We ran r2SCAN on Al3Co2Ta in P4/mmm and found that its mean atomic volume is 13.0 A^3/atom.

When Zn2AuYGe in I4mm is calculated with PET-OMat-S (machine-learned potential), the elastic tensor component C44 is 37.58 GPa, the Hill-averaged Poisson ratio is 0.307, the speed of sound (longitudinal, polycrystalline) is 4.003 km s⁻¹, the polycrystalline transverse sound velocity is 2.114 km s⁻¹ and the Debye temperature derived from elastic moduli is 262.6 K.

When CuSr2O4 in I4/mmm (external pressure of 16 GPa) is calculated with PBEsol, the mean atomic volume is 11.5 A^3/atom.

We ran r²SCAN+rVV10 on CeSn3O8 in Pm-3m and found that its mean atomic volume is 11.5 A^3/atom.

We ran RPA@r²SCAN on ZnHfN2 in P3m1 and found that its formation energy is -1.10 eV per atom.

When Ti (titanium) in P6/mmm (+1.2% strain applied along the [1-100] axis) is calculated with vdW-DF-cx, the average electron speed at the Fermi level is 2.143 10⁵ m/s.

When CsYMgSe3 in Cmcm is calculated with r2SCAN, the calculated band gap is 2.91 eV.

When PtNbTi2 in Fm-3m is calculated with PBEsol, the density of electronic states g(E) within roughly 0.2 eV on either side of the Fermi level is 0.979 states/eV per atom, the average electron speed at the Fermi level is 2.890 10⁵ m/s, the shear modulus (VRH average) is 74.60 GPa, the polycrystalline Young's modulus (Hill) is 197.6 GPa, the elastic tensor component C11 is 309.4 GPa and the elastic tensor component C12 is 126.5 GPa.

We ran MACE-MPA-0 (machine-learned potential) on SnGe3STe3 in Pm and found that its formation energy is -0.17 eV per atom.

When BiSbSeTe2 in P2/m (-0.75% strain applied along the [010] axis) is calculated with HSE12, the calculated band gap is 0.66 eV.

When PtAgNaH6 in P312 is calculated with HSE06, the mean atomic volume is 11.7 A^3/atom.

We ran optB88-vdW on Zn7CdSe2Te6 in Pmm2 (+1.6% biaxial strain parallel to (010)) and found that its calculated band gap is 0.83 eV.

When kesterite Cu2ZnGeS4 in I-4 (-3% biaxial strain in the (110) plane) is calculated with rev-vdW-DF2, the mean atomic volume is 18.4 A^3/atom.

When AlW2Sb3 in P-4m2 is calculated with PBEsol (remark: doubtful: the cell is unstable against strain in DFT), the elastic tensor component C11 is 112.3 GPa, the elastic tensor component C12 is 207.5 GPa, the elastic tensor component C13 is 98.04 GPa, the elastic tensor component C33 is 245.3 GPa and the elastic tensor component C44 is 82.31 GPa.

When Al2Cu3Ru in Cmmm is calculated with PBEsol, the frequency of the lowest Γ-point optical mode (negative values denote imaginary frequencies) is 131.8 cm^-1.

We ran PBEsol on SnCs2Cl4I2 in I4/mmm and found that its mean atomic volume is 35.0 A^3/atom.

We ran PBEsol on AuLuO2 in P63/mmc and found that its conduction-band effective mass is 0.61 m_e.

When LaNiO4 in P-1 (+1% uniaxial strain along [001]) is calculated with HSE06, the mean atomic volume is 12.9 A^3/atom.

When Ti4GeC2S in P-6m2 is calculated with PET-OMat-S (machine-learned potential), the K_0 is 162 GPa.

We ran HSE06 on Mg2NiRh in P4/mmm and found that its elastic tensor component C13 is 85.27 GPa, its elastic tensor component C33 is 169.3 GPa, its elastic tensor component C44 is 78.19 GPa, its Hill-averaged Poisson ratio is 0.264, its speed of sound (longitudinal, polycrystalline) is 5.648 km s⁻¹ and its polycrystalline transverse sound velocity is 3.198 km s⁻¹.

We ran MACE-MPA-0 (machine-learned potential) on CuAgZr4 in P4/mmm and found that its formation energy is -0.13 eV per atom.

We ran PET-MAD-S 1.6 (machine-learned potential) on Zn3Cd2S3Te2 in R3m and found that its frequency of the lowest Γ-point optical mode (negative values denote imaginary frequencies) is 27.76 cm^-1.

We ran WC on ScRuGe in P-62m (remark: doubtful: it includes the strain energy of another functional's geometry) and found that its formation energy is -0.82 eV per atom.

We ran r2SCAN on Be2Cd2S3Se in Amm2 (external pressure of 7.5 GPa) and found that its longest S–neighbour distance in the first coordination sphere is 2.104 Å and its ΔV/V_0 is -8.405 %.